{"compound": "tetragonal intermetallic MgHfBi(100) surface", "space_group": "P4/nmm", "system": "4.3 Å thin film", "method": "r2SCAN+SOC", "surface energy γ [J m⁻²]": 1.14}
{"compound": "InAlTe3", "space_group": "R3m", "system": "sheet, 2 layers", "method": "r2SCAN meta-GGA", "remark": "doubtful", "E_vac − E_F [eV]": 5.41}
{"compound": "tetragonal thallium aluminum selenide (TlAlSe2)", "space_group": "I4/mcm", "method": "PBEsol+D3", "bulk elastic modulus [GPa]": 37}
{"compound": "trigonal indium gallium aluminum phosphide (InGaAl4P6)", "space_group": "P3m1", "system": "Zn atom occupying an In lattice site (Zn_{In}), 1 in every 4 substituted", "method": "DFT-LDA", "remark": "doubtful", "total magnetization of the cell [Bohr magnetons]": 0.436, "largest atomic spin magnetic moment [Bohr magnetons]": 0.038}
{"compound": "Pt3Ni5GeSi3", "space_group": "Pm", "method": "rev-vdW-DF2", "N(E) within ~0.4 eV of E_F [states/eV per atom]": 0.244}
{"compound": "monoclinic strontium silver oxide (SrAgO2)", "space_group": "C2/m", "system": "Au atom occupying an Ag lattice site (Au_{Ag}) (10-fold site), 1 in every 6 substituted", "method": "MACE-MPA-0 (machine-learned potential)", "substitution energy [eV]": 0.04}
{"compound": "tetragonal K2MgGeS4(100) surface", "space_group": "I-42m", "system": "11.4 Å thin film", "method": "WC", "E_vac − E_CBM [eV]": 3.25}
{"compound": "hexagonal ruthenium aluminum silicide (RuAl6Si2)", "space_group": "P-62m", "method": "DFT (PBEsol)", "formation energy [eV per atom]": -0.21}
{"compound": "AlGa3Ti2O10", "space_group": "Cm", "method": "MACE-MPA-0 (machine-learned potential)", "Voigt–Reuss–Hill shear modulus [GPa]": 66.03, "Young's modulus (Voigt–Reuss–Hill average) [GPa]": 173.5, "highest Γ-point phonon frequency of the simulation cell [cm-1]": 820.5, "formation energy referenced to the Cmcm phases of Al2TiO5 and Ga2TiO5 [meV atom⁻¹]": 3.448, "VRH Poisson's ratio": 0.314, "polycrystalline longitudinal sound velocity [km/s]": 7.327}
{"compound": "monoclinic lanthanum aluminum oxide (LaAlO3)", "space_group": "C2/c", "system": "(010)-oriented surface, 9.8 Å thin film", "method": "r2SCAN meta-GGA", "mean NN distance [Å]": 1.865, "film thickness measured between the outermost atomic centers [Å]": 9.481, "minimum nearest-neighbour distance [Å]": 1.723}
{"compound": "hexagonal strontium aluminum arsenide (SrAl2As2)", "space_group": "P6_3/mmc", "system": "(11-20)-oriented surface, 6.0 Å thin film", "method": "vdW-DF2", "theoretical band-gap energy [eV]": 0.00}
{"compound": "tantalum niobium silicide (TaNbSi)", "system": "thin film exposing the (110) face, approximately 9 Å in thickness, {112}-oriented in the parent tetragonal frame, tungsten in place of the outermost tantalum", "method": "DFT (PBEsol)", "N(E) within ~0.2 eV of E_F [states/eV per atom]": 0.771}
{"compound": "SnSi7C2Ge6", "space_group": "Cm", "system": "N substituting for C (4-fold site), 1 in 6", "method": "DFT (PBEsol)", "theoretical E_LUMO − E_HOMO [eV]": 0.000}
{"compound": "In2Ga4Te5Se", "system": "I substituting for Te (site 3 of 5) in a sheet, 1 in 15", "method": "MACE-MPA-0 (machine-learned potential)", "substitution energy [eV]": 0.07}
{"compound": "tetragonal zirconium nickel phosphide (ZrNi4P2)", "space_group": "P4_2/mnm", "system": "neutral Ni-on-P antisite defect (Ni_{P}), vs. pure elements, 28 atoms/cell", "method": "r2SCAN+rVV10", "E_form [eV]": 3.06}
{"compound": "monoclinic MgAg2SiTe3S", "space_group": "Cm", "method": "r2SCAN meta-GGA", "electron effective mass [m_0]": 0.17}
{"compound": "Mg2Y3Au3Zn", "space_group": "Amm2", "system": "(010) surface, 6.5 Å film", "method": "HSE06 hybrid DFT", "N(E) within ~0.2 eV of E_F [states/eV per atom]": 0.729}
{"compound": "rhombohedral zirconium titanium vanadium carbide (Zr2Ti2VC5)", "space_group": "R-3m", "system": "B atom occupying a C lattice site (B_{C}) (next to 3 Ti and 3 Zr), 1 in every 20 substituted", "method": "r2SCAN meta-GGA", "substitution energy [eV]": 1.25}
{"compound": "orthorhombic ScOCl", "space_group": "Pmmn", "method": "HSE06+D3", "theoretical minimum direct band gap [eV]": 6.031}
{"compound": "monoclinic scandium indium gallium nitride (ScIn3Ga4N8)", "space_group": "Pm", "system": "As atom occupying a N lattice site (As_{N}) (site 8 of 8), 1 in every 16 substituted", "method": "MS-B86bl", "theoretical largest energy gap near the Fermi level [eV]": 0.500, "theoretical E_LUMO − E_HOMO [eV]": 0.500}
{"compound": "tetragonal LuBi2O4I", "space_group": "P4/mmm", "system": "Cd atom occupying a Lu lattice site (Cd_{Lu}), 1 in every 4 substituted", "method": "AM05", "remark": "doubtful", "total magnetization of the cell [Bohr magnetons]": 0.438, "largest atomic spin magnetic moment [Bohr magnetons]": 0.109}
{"compound": "orthorhombic intermetallic CoGa2", "space_group": "Fddd", "method": "r2SCAN meta-GGA", "N(E) within ~0.4 eV of E_F [states/eV per atom]": 0.579}
{"compound": "orthorhombic titanium vanadium oxide (Ti2VO6)", "space_group": "Pnnm", "method": "r2SCAN meta-GGA", "cell volume per atom [Å3/atom]": 10.8}
{"compound": "tetragonal hafnium iridium arsenide (Hf4IrAs)", "space_group": "P4/mcc", "system": "(101)-oriented surface, 8.4 Å thin film", "method": "DFT (PBEsol)", "N(E) within ~0.2 eV of E_F [states/eV per atom]": 0.899}
{"compound": "rhombohedral intermetallic YNi2CuGa4(11-20) surface", "space_group": "R-3m", "system": "4.1 Å thin film", "method": "r2SCAN+rVV10", "surface energy γ [J m⁻²]": 1.49}
{"compound": "SnGeTe2", "space_group": "Cmcm", "method": "r2SCAN+rVV10", "formation energy [eV per atom]": -0.08}
{"compound": "trigonal HgSbP", "space_group": "P3m1", "system": "S atom occupying a P lattice site (S_{P}), 1 in every 24 substituted", "method": "r2SCAN meta-GGA", "unit cell dimension a [Å]": 3.868, "unit-cell parameter c [Å]": 5.785, "average bond length at the dopant site (6 nearest neighbors) [Å]": 2.917, "ΔV/V (per-atom volumes) [%]": -0.727}
{"compound": "tetragonal niobium germanide (Nb3Ge2)", "space_group": "P4/mbm", "system": "neutral Ge-on-Nb antisite defect (Ge_{Nb}) (6-fold site), 30 atoms/cell", "method": "r2SCAN+rVV10", "N(E) within ~0.4 eV of E_F [states/eV per atom]": 0.480}
{"compound": "monoclinic niobium titanium selenide (Nb2TiSe6)", "space_group": "C2/m", "system": "2D form, thickness 1 layer", "method": "HSE06+D3(BJ)", "E_vac − E_F [eV]": 5.11}
{"compound": "orthorhombic ordered LaGa0.5Al2.5(010) surface", "space_group": "Amm2", "system": "9.9 Å thin film", "method": "HSE06 hybrid DFT", "E_vac − E_F [eV]": 3.45}
{"compound": "orthorhombic hafnium titanium nitride (HfTi3N)", "space_group": "Amm2", "method": "optB86b-vdW", "remark": "doubtful: it includes the strain energy of another functional's geometry", "formation energy referenced to the Cmmm phases of Ti4N and Hf4N [meV atom⁻¹]": 32.35}
{"compound": "tetragonal intermetallic Zr3ZnIn2(110) surface", "space_group": "P4/mmm", "system": "4.4 Å thin film", "method": "r2SCAN meta-GGA", "surface energy γ [J m⁻²]": 1.45}